Computed values

RbKPdBr4 (Pmmm, no. 47) / vdW-DF2 / lowest zone-center optical phonon frequency (negative if imaginary) 57.08 cm-1
SrCoF6 (R-3m), +1.5% uniaxial strain along [1-100] / r2SCAN / lowest zone-center optical phonon frequency (negative if imaginary) -42.61 cm-1
W2AlC (P63/mmc), -2.25% biaxial strain in the (10-10) plane / PET-MAD-S 1.6 (machine-learned potential) / lowest zone-center optical phonon frequency (negative if imaginary) 58.55 cm-1
Al2PAs (P3m1, no. 156), -1.2% biaxial strain in the (0001) plane / r2SCAN / lowest zone-center optical phonon frequency (negative if imaginary) 93.30 cm-1 / direction-averaged lattice contribution to the thermal conductivity at 300 K 63.14 W/m·K / phonon thermal conductivity κ_ph in the plane normal to c at 300 K 69.89 W/m·K / c-axis lattice thermal conductivity at 300 K 49.66 W/m·K / average lattice thermal conductivity of the isotopically pure crystal at 300 K 63.14 W/m·K
LiVCoAl (F-43m), -2.4% biaxial strain in the (001) plane / vdW-DF-cx / lowest zone-center optical phonon frequency (negative if imaginary) 239.1 cm-1
Rh5Pb3 (Cmmm, no. 65) / r2SCAN / lowest zone-center optical phonon frequency (negative if imaginary) 66.98 cm-1
MgRhPdZn (F-43m, no. 216) / HSE06 / lowest zone-center optical phonon frequency (negative if imaginary) 159.7 cm-1
MgYScPt2 (I-4m2, no. 119), +1.5% biaxial strain in the (001) plane / r2SCAN / lowest zone-center optical phonon frequency (negative if imaginary) 53.87 cm-1
La3YS6 (P3m1, no. 156), -0.5% biaxial strain in the (11-20) plane / r2SCAN / lowest zone-center optical phonon frequency (negative if imaginary) 54.00 cm-1 / average high-frequency dielectric constant 6.280 / zero-frequency electronic refractive index (directional average) 2.506
SrPdCu2 (R-3m, no. 166) / MACE-MPA-0 (machine-learned potential) / lowest zone-center optical phonon frequency (negative if imaginary) 54.43 cm-1
CuNbO3 (C2/m, no. 12), +0.8% biaxial strain in the (001) plane / PBEsol / lowest zone-center optical phonon frequency (negative if imaginary) 35.70 cm-1
LiRuIn2 (Fm-3m, no. 225) / r2SCAN / lowest zone-center optical phonon frequency (negative if imaginary) 144.6 cm-1 / electron-phonon mass enhancement parameter λ 0.345 / electron mean free path at 300 K 9.570 nm
B5N2PAs2 (Cm, no. 8) / PBEsol / lowest zone-center optical phonon frequency (negative if imaginary) 153.3 cm-1
ZrTe2 (R-3m, no. 166), +0.5% biaxial strain in the (0001) plane / rVV10 / lowest zone-center optical phonon frequency (negative if imaginary) 94.33 cm-1
MgHgS2 (C2/m, no. 12) / MACE-MPA-0 (machine-learned potential) / lowest zone-center optical phonon frequency (negative if imaginary) 38.75 cm-1
stannite-type Cu2CdSiTe4, +3% biaxial strain in the (110) plane / LDA / lowest zone-center optical phonon frequency (negative if imaginary) 47.85 cm-1
Zn6S3Se2Te (P3m1, no. 156), +1.5% biaxial strain in the (0001) plane, other dimensions held / Stillinger-Weber (force field) / lowest zone-center optical phonon frequency (negative if imaginary) 36.03 cm-1
Mo2STe3 (P-3m1, no. 164) / r²SCAN+rVV10 / lowest zone-center optical phonon frequency (negative if imaginary) 15.56 cm-1
CoAu5 (Cmmm, no. 65) / r2SCAN (remark: not the ground state) / lowest zone-center optical phonon frequency (negative if imaginary) 46.63 cm-1
RbKLi2Se2 (P4mm), -3% biaxial strain in the (110) plane / r²SCAN+D3(BJ) / lowest zone-center optical phonon frequency (negative if imaginary) 78.90 cm-1 / average high-frequency dielectric constant 3.807 / zero-frequency electronic refractive index (directional average) 1.951
NbMo2Rh (Ama2, no. 40) / PET-OMAD-S (machine-learned potential) / lowest zone-center optical phonon frequency (negative if imaginary) 91.78 cm-1
LaCdSi2 (P-3m1) / r2SCAN / lowest zone-center optical phonon frequency (negative if imaginary) 48.16 cm-1
Fr2PIBr4 (I4mm, no. 107) / r2SCAN / lowest zone-center optical phonon frequency (negative if imaginary) 27.44 cm-1 / average high-frequency dielectric constant 3.364 / zero-frequency electronic refractive index (directional average) 1.834 / refractive index difference n_e − n_o -0.142
LuY2N3 (Imm2) / SevenNet-0+D3(BJ) (machine-learned potential) / lowest zone-center optical phonon frequency (negative if imaginary) 111.8 cm-1